arsenopyrite-type RuSbS was studied in PBEsol, with the gap widened to HSE06's, where its ε∞ (scissor-corrected to the HSE06 gap) equals 16.5 and its static dielectric constant ε0 with a scissor correction to the HSE06 gap equals 26.4.